DFT results

At the DFT (PBE) level, 2H Cu₃Al martensite (-0.5% biaxial strain parallel to (010)) shows a DOS within ~0.2 eV of E_F of 0.333 states/eV per atom, a strain energy of 0.547 meV atom⁻¹ and an average in-plane stress (σ_xx + σ_yy)/2 (tensile > 0) of -1.020 GPa.
According to DFT (PBE), GaIn3O6 [Cm] has an electron effective mass m* of 0.17 m_0.
According to MACE-MPA-0+D3(BJ) (machine-learned potential), MgH4ZnO4 [P2/m] (+2.4% biaxial strain in the (100) plane, other dimensions held) has a strain energy of 5.746 meV atom⁻¹ and an average in-plane stress (σ_xx + σ_yy)/2 (tensile > 0) of 4.494 GPa.
At the DFT (PBE) level, CaAu2ZrS4 [Pc] (remark: doubtful: it includes the strain energy of another functional's geometry) shows a ΔH_f of -1.0 eV atom⁻¹.